{"compound": "gas-phase reaction Si(CH3)3(N(CH3)2) + Si(OH)(OSiH3)3 → Si(CH3)3(OSi(OSiH3)3) + HN(CH3)2", "system": "second reactant: a molecular model of a lone silanol; surface modeled: silica", "method": "r2SCAN-D4//ωB97X-D3(BJ)", "remark": "not checked against measurements", "ΔH of reaction at 298 K [kJ mol⁻¹]": -78.0}
{"compound": "gas-phase reaction SeHEt → SeH2 + C2H4", "method": "ωB97M(2)//PBE0-D3(BJ)", "remark": "not checked against measurements", "enthalpy change of the reaction at 298 K [kJ mol⁻¹]": 89.6}